First-principles data

Calculations on CaPbMg4S6O24 (P-3) with LAK (remark: doubtful: it includes the strain energy of another functional's geometry) yield a ΔE_mix vs. P63/m CaMg2S3O12 and P63/m PbMg2S3O12 of -3.607 meV atom⁻¹.